When Sc4Sb3Se (Cmmm) is calculated with r2SCAN, the Drude plasma frequency is 3.5 eV, the root-mean-square Fermi velocity is 0.62 ×10⁶ m/s, the electron–phonon coupling-weighted log-average phonon energy ħω_log is 19 meV, the Allen–Dynes root-mean-square phonon frequency ω2 is 21 meV, the λ⟨(ħω)²⟩ is 85 meV² and the phonon energy at 50% of the integrated e-ph coupling strength λ is 22 meV.

When ZnBa (No. 221) is calculated with r2SCAN, the theoretical band gap Eg is 0.0 eV.

We ran r2SCAN on Pt2PdZnO6 (No. 65) (at 600 K) and found that its upper cut-off frequency enclosing 50% of the integrated spectral thermal conductivity κ(ω) is 67 cm^-1 and its upper cut-off frequency enclosing 90% of the integrated spectral thermal conductivity κ(ω) is 258 cm^-1.

We ran r²SCAN+rVV10 on USb (Pm-3m) (remark: may be too low, without LO-TO splitting) and found that its upper limit of the phonon spectrum is 145 cm^-1.

When BiSeCl (No. 62) (at 300 K) is calculated with r²SCAN+rVV10, the cubic-to-harmonic force ratio in percent at classical thermal displacements is 18, the percentage contribution of four-phonon processes to the scattering of heat-carrying phonons is 10 and the wave-like tunneling share of κL in percent is 14.

When VCrF6 (No. 148) (at 600 K) is calculated with r²SCAN+U, the median mean free path (MFP) of heat-conducting phonons is 11 nm, the median phonon group velocity (heat-carrying modes) is 3.7 km s⁻¹ and the median lifetime of the phonons responsible for heat conduction is 3.0 ps.

When YBS3 (No. 14) (at 600 K) is calculated with r2SCAN, the phonon thermal conductivity in the a direction inside one 100 nm grain is 1.0 W m-1 K-1, the b-axis lattice thermal conductivity of a single 100 nm grain is 1.1 W m-1 K-1 and the lattice thermal conductivity κL of an individual 100 nm crystallite along the c axis is 1.2 W m-1 K-1.

When CaO2 (No. 33) is calculated with r2SCAN, the F_vib(50 K) is 62 meV atom⁻¹, the F_vib(100 K) is 61 meV atom⁻¹, the F_vib(200 K) is 53 meV atom⁻¹, the F_vib(298 K) is 36 meV atom⁻¹, the F_vib(600 K) is -52 meV atom⁻¹ and the F_vib(1000 K) is -224 meV atom⁻¹.

We ran r2SCAN on beta-PbO2 (P42/mnm) and found that its phonon band center is 296 cm^-1, its Debye temperature from the first moment of the phonon density of states is 568 K, its largest gap in the phonon spectrum is 80 cm^-1, its vibrational zero-point energy is 55.1 meV atom⁻¹ and its specific heat capacity at constant volume cV (T = 298 K) is 0.255 kJ/(kg K).

When Mo5Bi14O36 (No. 5) is calculated with r2SCAN, the stiffness matrix element C44 is 40.7 GPa, the stiffness matrix element C55 is 36.8 GPa, the stiffness matrix element C66 is 21.8 GPa, the stiffness matrix element C15 is 7.1 GPa, the stiffness matrix element C25 is 3.0 GPa and the stiffness matrix element C35 is 2.4 GPa.

We ran r²SCAN+SOC on hole carriers in RhNbSi (No. 62) (remark: The undoped crystal's own electrons and holes change the coefficient by 10 μV/K or more up to 10²¹ per cm³ at 300 K, up to 10²¹ at 600 K and up to 10²¹ at 900 K, and the second set's often at heavier doping and lower temperature too. Those values hang on the overlap, and on giving electrons and holes the same relaxation time. HSE06 gives these bands no gap) and found that its S (300 K, doping 1e+18 cm⁻³) is 11 μV K⁻¹, its S (300 K, doping 1e+19 cm⁻³) is 11 μV K⁻¹, its S (300 K, doping 1e+20 cm⁻³) is 12 μV K⁻¹ and its S (300 K, doping 1e+21 cm⁻³) is 9 μV K⁻¹.

When ordered SrSe0.25S0.75 (No. 12) is calculated with r²SCAN+rVV10, the Sr-projected ⟨ωph⟩ is 122 cm^-1, the Se-projected ⟨ωph⟩ is 130 cm^-1 and the S-projected ⟨ωph⟩ is 199 cm^-1.

When SiP2Se6 (No. 146) is calculated with r²SCAN+rVV10 and r²SCAN, the largest thickness-shear coupling k² is 0.6 %, the maximum e31,f of a clamped film is 0.20 C/m² and the maximum piezoelectric energy-harvesting figure of merit (FOM) is 0.32 GPa.

When hole carriers in BeO2H2 (No. 19) is calculated with r²SCAN+SOC, the S (600 K, doping 1e+18 cm⁻³) is 848 μV K⁻¹, the S (600 K, doping 1e+19 cm⁻³) is 650 μV K⁻¹, the S (600 K, doping 1e+20 cm⁻³) is 453 μV K⁻¹ and the S (600 K, doping 1e+21 cm⁻³) is 266 μV K⁻¹.

When NdTeCl (P4/nmm) (at 300 K) is calculated with r²SCAN+rVV10, the phonon thermal conductivity in the a direction inside one 100 nm grain is 3.9 W m-1 K-1, the b-axis lattice thermal conductivity of a single 100 nm grain is 3.9 W m-1 K-1 and the lattice thermal conductivity κL of an individual 100 nm crystallite along the c axis is 2.6 W m-1 K-1.

When holes in PdPS (Pbcn) is calculated with HSE06+SOC, the maximum power factor per unit relaxation time (PF/τ) at 300 K is 26 ×10¹⁰ W/(m K² s), the maximum power factor per unit relaxation time (PF/τ) at 600 K is 41 ×10¹⁰ W/(m K² s) and the maximum power factor per unit relaxation time (PF/τ) at 900 K is 50 ×10¹⁰ W/(m K² s).